Calculated properties

Formula & Symmetry & Case & Method & Remark & Effective mass of electrons [m₀] \\
\hline
Cs2LiBiBr6 & Fm-3m & -0.5% uniaxial strain along [111] & PBE+D3 & doubtful & 0.49 \\
BaSrMg4Bi4 & P-3m1, trigonal & +2.4% strain along the [1-100] axis, no transverse cell relaxation & PBEsol & doubtful: the gap is so narrow that the bands may be inverted & 0.03 \\
strontium tin oxide (SrSnO3) & P4/mbm, tetragonal & - & PBEsol & - & 0.25 \\
Sc2In3AlN6 & P2/m, monoclinic & - & vdW-DF & - & 0.12 \\
TeSe2 & P43212, tetragonal & - & AM05 & - & 0.23 \\
Pb3Se2Te & Immm, orthorhombic & uniaxial strain ε = -1.6% along [010] & PBE & doubtful & 0.14 \\
Ba2TiSnO6 & P4/mmm, tetragonal & at 8 GPa & PBEsol & doubtful & 0.40 \\
GeSiC2 & P63mc, hexagonal & with the lattice vectors of TiSiC2 & PBEsol & - & 0.33 \\
PbBiFeTiO6 & Imm2, orthorhombic & - & r2SCAN & - & 1.53 \\
Na3Li3CdBr8 & C2/m, monoclinic & (100) biaxial strain, ε∥ = +1.5%, ε⊥ = 0 & PBEsol & - & 0.38 \\
MgZn2O3 & C2/m & +1.5% biaxial strain in the (001) plane, other dimensions held & PBEsol & - & 0.22 \\
VReS4 & - & 2D sheet, isotropic in-plane strain of +2% & LDA (VWN) & - & 0.50 \\